[r2SCAN] L12 CrPt3 in Pm-3m: rigidity modulus = 91 GPa, Young's modulus of elasticity = 242 GPa
[r2SCAN] CoTi2S4 in C2/m: rigidity modulus = 60 GPa, Young's modulus of elasticity = 146 GPa
[r2SCAN+U+rVV10] CaCu3Ge4O12 in Im-3, no. 204: rigidity modulus = 143 GPa, Young's modulus of elasticity = 358 GPa
[r2SCAN] Y2ZrN3 in C2/m, no. 12: rigidity modulus = 147 GPa, Young's modulus of elasticity = 354 GPa
[r2SCAN] Sc4AgAl3 in Pmmm, no. 47: rigidity modulus = 40 GPa, Young's modulus of elasticity = 103 GPa
[r2SCAN+U+rVV10] Mg5V2O10 in P2_1/m, no. 11, non-spin-polarized: rigidity modulus = 39.8 GPa, Young's modulus of elasticity = 106 GPa
[r2SCAN] KNiH3 in P6_3/mmc, no. 194: rigidity modulus = 19 GPa, Young's modulus of elasticity = 49 GPa
[r2SCAN+U] NaMn16O32 in Pm, no. 6: rigidity modulus = 49 GPa, Young's modulus of elasticity = 130 GPa
[r2SCAN+rVV10] Cs2Te5 in Cmcm, no. 63: rigidity modulus = 8 GPa, Young's modulus of elasticity = 21 GPa
[r2SCAN] TiNb2C3 in C2/m, no. 12: rigidity modulus = 212 GPa, Young's modulus of elasticity = 514 GPa
[r2SCAN] Co2As in Amm2, no. 38: rigidity modulus = 71 GPa, Young's modulus of elasticity = 187 GPa
[r2SCAN] Ti3Zn2O in P4132: rigidity modulus = 101 GPa, Young's modulus of elasticity = 248 GPa
[r2SCAN] cubic perovskite SrSiO3: rigidity modulus = 164 GPa, Young's modulus of elasticity = 397 GPa
[r2SCAN+rVV10] K3B6O10Br in R3m, no. 160: rigidity modulus = 38 GPa, Young's modulus of elasticity = 93 GPa
[r2SCAN] PbZn2F6 in P-31m, no. 162: rigidity modulus = 24 GPa, Young's modulus of elasticity = 66 GPa
[r2SCAN+U] Li5Ni2CoMn2O10 in P1, no. 1: rigidity modulus = 84 GPa, Young's modulus of elasticity = 210 GPa